Computed values

compound & symmetry & case & theory & remark & work function Φ [eV] \\
\hline
CeCu2Si2 & I4/mmm & (100) surface, 4.0 Å film & HISS & - & 4.0 \\
Y2AuAg3 & P4mm & (110) surface, 7.8 Å film & HSE06 & - & 3.6 \\
Ir$_{4}$CoAl$_{5}$(101) surface & P4/mmm, #123 & 11.6 Å film & r²SCAN & doubtful & 4.2 \\
LaY$_{2}$Sc$_{2}$ & - & thin film exposing the (101) face, about 12 Å thick (on the ordered crystal's own axes), with Zr for the outermost Sc & r²SCAN & - & 3.0 \\
AgIn3 & P-6m2 & (11-20) surface, 8.1 Å film & SCAN+rVV10 & doubtful: the cells may differ in a second way, such as a distortion that only some of them made, so their differences needn't come from the stated change & 4.1 \\
UIr2Ge2 & P4/nmm & (100) surface, 8.3 Å film & PBEsol & not the ground state & 4.3 \\
Sc$_{3}$Ir$_{2}$In$_{3}$(10$\bar{1}$0) surface & P$\bar{6}$2m, #189 & 12.8 Å film & r2SCAN+D3(BJ)-ATM+SOC & - & 3.5 \\
LaSc5Zn4 & P4/mmm & (110) surface, 4.7 Å film & r²SCAN & - & 3.5 \\